DFT results

At the scalar-relativistic r²SCAN level, a pair of neutral Br and Re atoms in vacuum (lowest state found, referenced to the free atoms) (remark: not checked against measurements; lacks spin-orbit coupling, which matters here) shows an interaction energy at a separation of 1.1 Å of 133.8 eV, an interaction energy at a separation of 1.2 Å of 84.83 eV, an interaction energy at a separation of 1.3 Å of 53.92 eV, an interaction energy at a separation of 1.4 Å of 34.14 eV, an interaction energy at a separation of 1.5 Å of 21.11 eV and an interaction energy at a separation of 1.6 Å of 12.35 eV.

At the r2SCAN meta-GGA level, the silicon–nitrogen complex (Si_Al–N_i) in aluminium nitride (charge 0, atom: N with 1 N at 1.47 Å, 1 Si at 1.65 Å and 3 Al at 2.02 to 2.15 Å, part of the defect) shows a ground-state Bader charge of N of -1.64 e and a change in N Bader charge relative to the perfect crystal of 0.76 e.

At the ωB97M-V/C-PCM//B3LYP-D4 level, the aqueous cleavage of the Si-Si bond of Si(AsH2)(SiH3)(OH)-SiH3 (a cluster model of silicon with arsenic) by HF2⁻ (associative pathway, 3 additional explicit waters, etchant concentration 1 mol/L) (remark: this method missed its lab check) shows an effective activation Gibbs energy at 25 °C (maximum rise above the lowest preceding minimum, reactants included) of 71.5 kJ/mol and a log10 of the Eyring rate constant per bond (s⁻¹) at 25 °C and 1 M etchant of 0.3.

According to LAK on r²SCAN geometries, a Ga atom (bonded to 4 O; 3.65 Å from the defect) at an O vacancy holding two H (charge 0; as two H on metals; the missing O was bonded to 4 Ga; nearest metals Ga at 1.8 Å, Ga at 2.1 Å, Ga at 2.2 Å, Ga at 2.3 Å and Ga at 3.2 Å) in amorphous Ga2O3 (remark: such values missed their lab check; a learned potential made the glass) has a ⁷¹Ga quadrupolar coupling constant C_Q of -18.8 MHz.

At the PBE0-D3(BJ)/SMD//B3LYP-D4 level, the Si–N scission of a water-solvated silicon nitride cluster (Si(NH2)3-NH2) by HF in combination with the H3O⁺ cation (explicit solvation by 3 extra waters, 1 molar etchant in preassociated form, associative channel) (remark: this method missed its lab check) shows a ΔG_RC relative to isolated reactants (T = 25 °C) of -52.4 kJ/mol, a free energy of the Si–O bond-forming transition state TS1 relative to the isolated reactants at 25 °C of -38.3 kJ/mol, a relative free energy ΔG of the adduct IM1 at 25 °C (separated reactants taken as zero) of -78.9 kJ/mol, a free energy of the hydrogen-transfer transition state TS2 with respect to the isolated reactants at 25 °C of -70.2 kJ/mol, a G_rel of intermediate 2 (adduct, 25 °C, reference: reactants at infinite separation) of -107.5 kJ/mol and a Gibbs free energy of TS3 (2 H transfers) relative to the separated reactants at 25 °C of -97.6 kJ/mol.

At the rev-vdW-DF2 on r²SCAN+rVV10 geometries level, the reaction P-O + H2 → P-H + H-O of one molecule with one P-O bond in phosphosilicate glass (PSG) with P:Si = 1:8 (Si32P4O74 model) (arithmetic mean across 3 typical bonds) (remark: the same calculation in r2SCAN+rVV10 missed its lab check on reaction energies; the glass is a bond-switching model) shows an energy of reaction from the separated gas molecule and glass, negative when energetically favored of 0.48 eV.

According to r2SCAN meta-GGA, La interstitial in carbon-doped oxide (SiCOH) with CH3:Si = 2:3 (q = +2 e, Fermi level in mid-gap, arithmetic mean over the global-minimum sites of the cells) (remark: not checked against measurements; the glass is a bond-switching model) has a solution energy relative to bulk La of 0.47 eV and a solution energy referenced to the isolated La atom of -3.46 eV.

At the GGA-PBEsol level, the perovskite phase of SrZrO3 (epitaxial (001) film, in-plane biaxial strain of +1%, orthorhombic Pnma) (remark: not checked against measurements) shows a frequency of the lowest optical mode at Γ in the 20-atom cell without LO-TO splitting of 87 cm-1 and a frequency of the hardest optical Γ mode in the 20-atom cell with no LO-TO correction of 766 cm-1.

At the PBE0-D3(BJ)//ωB97X-D3(BJ) level, dissociative electron attachment to gas-phase PtBr2(CO)2 producing PtBr2(CO)⁻ and CO (remark: not checked against measurements) shows a thermochemical threshold at 0 K of -1.33 eV.

According to GGA-PBEsol, Si at the Σ3 (112)[1-10] symmetric tilt grain boundary in fcc Rh (one solute atom per 0.71 nm²) (remark: the same calculation in r2SCAN missed its lab check) has an E_seg at the most favorable segregation site, relative to a substitutional site in bulk Rh (negative if bound) of -0.43 eV.

At the RPBE//r²SCAN+rVV10 level, the reaction SiMe3(NMe2) → C5H14NSi* + H* (by C-H scission; SiMe3(NMe2) = (dimethylamino)trimethylsilane) on clean ruthenium (0001) surface (1.01 nm² surface unit cell) (remark: r2SCAN+rVV10 missed its lab check on barriers) shows an E_TS − E_IS, with the adsorbed state as initial state (IS) of 0.61 eV and a TS energy relative to separated reactants of 1.33 eV.

According to r²SCAN+rVV10, CNMe adsorbed on bare Cu(111) (molecularly adsorbed at 1.14 per nm²) has a shortest C_ads–Cu_surf bond distance of 1.95 angstrom, a largest change in C-N bond length on adsorption of 0.037 angstrom and a largest change in C-H bond length on adsorption of 0.009 angstrom.

At the optB88-vdW//r²SCAN+rVV10 level, the reaction O-H* + Hf(NMe2)4 → O-Hf(NMe2)3* + HNMe2 (Hf(NMe2)4 = tetrakis(dimethylamido)hafnium) at a full inhibitor layer of hexamethyldisilazane (bound by SiMe3(NHSiMe3) + H* → SiC3H9* + SiC3H11N; 2.5 per nm²) on non-crystalline HfO2 with 6.7 surface OH groups per square nanometer (1.19 nm² surface unit cell) (remark: not checked against measurements; a surface atom is drawn up, over an unknown barrier; one patch of a glass that a learned potential made) shows an adsorbed-product state energy with respect to the isolated reactants of -0.92 eV and a ΔE_rxn (separated reactants → separated products) of -0.39 eV.

At the r2SCAN meta-GGA level, missing O atom near the interface of amorphous Al2O3 with amorphous InGa3Zn2O8 (0.3 Å into the amorphous InGa3Zn2O8 from interface 1, total charge +2, reaction: H in the O vacancy + H on a nearby anion → the vacancy + H2) (remark: one path at one site in one model; not checked against measurements) shows a forward reaction barrier of 1.92 eV, a reverse reaction barrier of 0.60 eV and a reaction energy, ΔE of 1.32 eV.

According to PBEsol on HSE06 geometries, Sb on Zn's site in wurtzite ZnO (P63mc) (charge +2, spin 1/2, about C3v symmetry, nucleus: O with 1 Sb at 1.99 Å and 3 Zn at 2.08 to 2.10 Å, 1.99 Å from the atom with the most spin, mean of 3 alike) (remark: this charge is never the stable one) has a ¹⁷O isotropic hyperfine coupling constant of -93.9 MHz, an axial component of the ¹⁷O hyperfine tensor, (A∥ − A_iso)/2 of -19.6 MHz, a C_Q(¹⁷O) of -3.68 MHz and a site spin magnetisation (Voronoi-cell integration) of 0.125 electrons.

According to rev-vdW-DF2, the band of the Si-O stretch of OH bonded to Si (mixed with the motion of the slab's own bonds; one mode per cell) at the reacting site before the step O-SiH3* + H2O → O-SiH2(OH)* + H2 (earlier: SiH3(NiPr2) binds at O-H and loses NiPr2 as HNiPr2) on (101) surface of α-cristobalite SiO2 with 4.9 Q³ silanols/nm² (1.6 nm² supercell) (remark: not checked against measurements) has an integrated IR absorption intensity per cell, polarised along the surface normal of 23 km/mol.

According to r2SCAN meta-GGA, a Ga atom (neighbours O at 1.83, 1.83, 1.84 and 1.88 Å; nearest metal Zn at 3.06 Å; 2.4 Å from the defect) at interstitial H (charge +1; as a hydroxyl; nearest metals Ga at 2.4 Å, Zn at 2.5 Å, Zn at 2.5 Å, Zn at 2.6 Å and Zn at 2.8 Å) in amorphous gallium zinc oxide with an atomic Ga:Zn ratio of 1:2 (remark: not checked against measurements; a learned potential made the glass; includes a lasting rearrangement of the glass; without the cell's charged background, about 0.2 eV higher per unit of positive charge; with the core hole its sign may differ) has a Ga 1s BE shift (initial state only) vs. mean Ga BE of the defect-free film of 0.40 eV and a defect-induced initial-state shift in the Ga 1s binding energy of the same atom of 0.64 eV.

According to detailed balance with unit sticking on optB88-vdW//rev-vdW-DF2, CH3N(CH3)CH2CH2NCH2 adsorbed on Ni/Si-terminated NiSi(111) (remark: the same calculation in rev-vdW-DF2 missed its lab check on binding energies) has a base-10 logarithm of the desorption rate constant in s⁻¹ at 200 °C of -8.2, a base-10 logarithm of the desorption rate constant in s⁻¹ at 300 °C of -3.2 and a base-10 logarithm of the desorption rate constant in s⁻¹ at 400 °C of 0.3.

According to r²SCAN on HSE06 geometries, C on O's site in MgO (Fm-3m) (charge +1, spin 3/2, about Oh symmetry, nucleus: O with 6 Mg at 2.10 to 2.13 Å, 2.96 Å from the atom with the most spin, mean of 12 alike) has a C_Q(¹⁷O) of 0.52 MHz and a site spin magnetisation (Voronoi-cell integration) of 0.043 electrons.

According to PBE0-D3(BJ)//ωB97X-D3(BJ), the gas-phase conversion of HfI4 to Hf(CH3O)I3 via protonolysis by CH3OH with release of HI (remark: the same calculation in ωB97M-V missed its lab check on transition metals' reaction enthalpies) has a 298 K reaction enthalpy of -17.3 kJ/mol.

According to r2SCAN meta-GGA, an O atom (bonded to 2 In and 2 Ga; 2.55 Å from the defect) at an O vacancy holding one H (charge -1; as H on metal; the missing O was bonded to 1 In and 3 Ga; nearest metals Ga at 1.5 Å, Ga at 2.1 Å, Ga at 2.1 Å, In at 2.3 Å and In at 3.5 Å) in amorphous In-Ga oxide (In:Ga = 1:5) (remark: not checked against measurements; a learned potential made the glass; metals trap two of the electrons, and in HSE06 such forms are almost never as stable as charge +1; without the cell's charged background, about 0.2 eV higher per unit of positive charge; with the core hole its sign may differ) has an O 1s BE shift (initial state only) vs. mean O BE of the defect-free film of 0.24 eV and a defect-induced initial-state shift in the O 1s binding energy of the same atom of -0.16 eV.

According to HSE06-D3(BJ)//r²SCAN+rVV10, the reaction Cu(OCH3)2* → Cu vacancy + Cu(OCH3)2(g) at a top Cu atom (originally bonded to 4 Cl) on CuCl2(001) facet (surface unit cell of 1.67 nm²) (remark: not checked against measurements; a lower magnetic state may exist; a state may be metastable; its electronic state is in doubt) has an energy cost of releasing the etch product from the surface into the gas phase of 4.22 eV.

At the RPBE//rev-vdW-DF2 level, the reaction SiOCH3* → CH3O* + Si* on Si-terminated HfSi(210) (axes b < c < a) (remark: not checked against measurements) shows a ΔE of reaction with adsorbates at infinite separation of -0.46 eV.

At the DD-r²SCAN level, the fluorine–hydrogen complex (F_i–H_i) in cubic diindium trioxide (global-minimum configuration found for each charge state) (remark: not checked against measurements) shows a (+/0) thermodynamic transition level above the valence band edge of 0.75 eV, a pressure coefficient of ε(+1/0) − E_V of -8 meV/GPa and a rate of change with pressure of E_C − E_T for the (+1/0) level of 44 meV/GPa.

According to RPBE//rev-vdW-DF2, CH3NH2_ads → CH2NH2_ads + H_ads on silicon-terminated tetragonal MoSi2(112) (remark: not checked against measurements) has a ΔE of reaction with adsorbates at infinite separation of 0.12 eV.

According to rev-vdW-DF2//r²SCAN+rVV10, the reaction N-H* + MoCl5 → N-MoCl4* + HCl at a full inhibitor layer of trichloro(propyl)silane (bound by Si(nPr)Cl3 + H* → SiC3H7Cl2* + HCl; 2.6 per nm²) on a-Si3N4 with 4.3 NH2/nm² and 4.3 NH/nm² (1.16 nm² surface unit cell) (remark: not checked against measurements; from a constrained structure, not a true saddle; its edge-sharing tetrahedra may be unusually reactive; one patch of a glass that a learned potential made; the slab has a lower form) has a TS energy relative to separated reactants of 1.23 eV, an E_TS − E_IS, with the adsorbed state as initial state (IS) of 1.90 eV and a TS energy on the inhibited surface relative to that on the uninhibited surface, each at its best site of 2.07 eV.

At the PBEsol on r²SCAN geometries level, the recoil ejection of F from the surface of F/Si(100) at a coverage of 3.4 nm⁻² (substrate initially bare with p(2×2) buckled dimers) (outermost F coordinated to 1 Si of the surface, kicked straight out along the normal, lateral cell area 1.18 nm², 0 K) (remark: the same calculation in r2SCAN missed its lab check on differences between elements' cohesive energies) shows an unrelaxed binding energy of F (cost of removal as a neutral atom, all atoms fixed) of 6.11 eV.

At the r²SCAN+rVV10 level, a surface Zr atom (bonded to 6 O, and to N of the adsorbate; 0.8 Å below the adsorbate-free surface's top heavy atom) beside intact adsorbed SiMe3(NMe2) on bare monoclinic ZrO2(-111) (coverage 0.75 per nm²) shows a shortest Zr–O bond length of 2.00 angstrom, a length of the longest zirconium–oxygen bond of 2.32 angstrom and a distance from surface Zr to the bonded N atom of the adsorbate of 2.56 angstrom.

At the transition-state theory on r²SCAN+rVV10 level, the reaction RuO4 → RuO3* + O* at a full inhibitor layer of N,N-dimethylaniline (bound by PhNMe2 → C8H10N* + ½ H2; 2.2 per nm²), less one molecule per cell, on bare TiN(100) surface (1.78 nm² supercell, gas pressure 10 Pa) (remark: not checked against measurements; from a constrained structure, not a true saddle; its electronic state is in doubt; with estimated vibrations) shows a log10 of the probability of reaction per gas-surface collision at 250 °C of 0.0.

According to r²SCAN+rVV10, polar orthorhombic (Pca21) Hf0.5Zr0.5O2 with Co on 6.25% of the cation sites and compensating vacancies on 3.12% of the O sites (stress-free, one quasi-random Hf15Zr15Co2O62 cell, uniform polarization reversal with the polar and spacer layers swapping roles) has a transition-state cell volume normalized per cation site of 33.46 Å³ and a theoretical E_gap (at the transition state) of 1.75 eV.

According to LAK on r²SCAN geometries, a Ga atom (bonded to 4 O; 3.07 Å from the defect) at interstitial H (charge -1; as H on metal; nearest metals In at 1.9 Å, In at 2.0 Å, Ga at 2.6 Å, Ga at 3.1 Å and In at 3.1 Å) in non-crystalline In–Ga–Zn oxide with [In]:[Ga]:[Zn] = 2:2:1 (remark: such values missed their lab check; a learned potential made the glass; usually not the lowest form at this charge) has a ⁷¹Ga quadrupolar coupling constant C_Q of 10.3 MHz.

At the HSE06 hybrid DFT level, fluorine substituting for oxygen in amorphous indium gallium zinc oxide (In:Ga:Zn = 3:1:1) (arithmetic mean of 3 sites, each with 1 In and 1 Zn adjacent to the defect anion, E_F at the CB edge, μ set by ½F2 and ½O2) (remark: a learned potential made the glass; not checked against measurements; the sites that gave a value needn't be typical; some sites trap no further electrons; some of its traps are shallow in r2SCAN, and may ionise in a larger cell) shows an E_f (q = -1) of 0.45 eV.